HfTi2Cr2N5 (space group R3m); LDA (VWN); net magnetic moment μ: 0.43 μB per atom
B2 MnPd, +2.4% biaxial strain in the (001) plane; WC (remark: not the ground state); net magnetic moment μ: 2.20 μB per atom
VHf3S4Te4 (space group P3m1); DFT-HSE06; net magnetic moment μ: 0.14 μB per atom
Al2C2FeV3 (space group P3m1), +2% biaxial strain in the (0001) plane; DFT-PBEsol; net magnetic moment μ: 0.22 μB per atom
PtSe6SnV (space group Cm), spins alternating (110) planes; rVV10; net magnetic moment μ: 0.00 μB per atom
Ba2FePbO6 (space group Fm-3m), at 6 GPa; DFT-PBEsol (remark: not the ground state); net magnetic moment μ: 0.35 μB per atom
CoCl2 (space group P-3m1); SCAN+rVV10; net magnetic moment μ: 1.00 μB per atom
Mn3Rh (space group P-4m2), +5.4% shear strain between [001] and [110]; TASK; net magnetic moment μ: 0.00 μB per atom